DFT results

Compound & Space group & System & Method & Result & measured \\
\hline
YTlTe2 & R3m & - & HSE06 & mass per unit volume 6.466 g/cc; mean nearest-neighbour (NN) spacing 3.190 Å; lattice parameter a 4.421 Å; c 24.97 Å; Y-site bond length averaged over the 6 nearest neighbours 3.093 Å & YTlTe2 (α-NaFeO2 type, R-3m): density = 6.49 g/cm³ (X-ray density) \\
L12 SnNi3 & Pm-3m & +1.5% isotropic strain within the (001) plane & r2SCAN & mass per unit volume 9.623 g/cc; mean nearest-neighbour (NN) spacing 2.607 Å; shortest Ni–X distance (X in the first shell) 2.607 Å; d_max from Ni to its first coordination shell 2.647 Å; relative change in the (001) interplanar spacing -1.588 % & - \\
SrCaZn2Te2O10 & C2 & - & HSE06 & mass per unit volume 5.227 g/cc; mean nearest-neighbour (NN) spacing 1.980 Å; lattice parameter a 6.819 Å; lattice parameter b 9.303 Å; c 7.447 Å; β (conventional cell) 115.0 deg & - \\
Al6RuIrTi & P4mm & - & r2SCAN & mass per unit volume 5.234 g/cc; mean nearest-neighbour (NN) spacing 2.550 Å; lattice parameter a 4.385 Å; c 8.301 Å; Ru-site bond length averaged over the 10 nearest neighbours 2.617 Å & - \\